DFT results

crystal & symmetry & system & observed & theory & remark & result \\
\hline
Y3RhGa3Sn2 & - & film, in (10-10) orientation,, about 12 Å thick (on the ordered crystal's own axes), with Ge for the outermost Sn & - & HSE06 & - & calculated band gap E_g 0.00 eV \\
Fr2Tl3I5 & C2/m & (0 1 0) facet, 5.1 Å film & - & HSE06 & - & calculated smallest direct gap 3.953 eV \\
Fe7GaAl4 & P-3m1 & (10-10) surface, 10.5 Å film & - & HSE06 & - & D(E) averaged from about 0.2 eV below to about 0.2 eV above E_F 0.266 states/eV per atom; spin polarization around the Fermi energy -0.15 %; maximum local spin moment 3.181 μB \\
Zr2CrZn & P4/mmm & (1 1 0) facet, 4.6 Å film & - & r2SCAN+rVV10 & - & workfunction 4.28 eV \\
KAcSeTe & R3m & - & - & SG4 & - & reciprocal of the direction-averaged inverse hole effective mass 0.531 m0 \\
Zr2MoSi2 & P4/mbm & C_Si, 1 in 12 & - & HSE06 & - & D(E) averaged from about 0.4 eV below to about 0.4 eV above E_F 0.276 states/eV per atom \\
Ni3Si (trinickel silicide) & Pm-3m & Cd_Ni, 1 in 24 & - & PBEsol & - & substitution energy 2.09 eV \\
Pt (platinum) & P63/mmc & (10-11) facet, 8.6 Å film & Pt (Fm-3m): mean surface energy 2.28 J/m² (solid at melting point) & TM & doubtful: it includes the strain energy of another functional's geometry & surface formation energy 2.12 J m⁻² \\
Sc3CoIn & P63/mmc & (10-10) facet, 5.9 Å film & - & r2SCAN & - & D(E) averaged from about 0.2 eV below to about 0.2 eV above E_F 1.328 states/eV per atom \\
WMoSe3Te & P-3m1 & In_W, 16.7% In & - & r2SCAN+D3(BJ) & - & a 3.393 Å; cell parameter along the c axis 26.69 Å; average distance from the dopant site to its 6 nearest neighbors 2.823 Å; change in cell volume per atom 2.286 % \\
TiCu2Al & Fm-3m & W_Cu, 1 in 16 & - & r2SCAN & - & D(E) averaged from about 0.4 eV below to about 0.4 eV above E_F 0.409 states/eV per atom \\
CaCu2GeS4 & I-42m & (100) surface, 11.6 Å film & - & r2SCAN & - & electron affinity χ 3.53 eV \\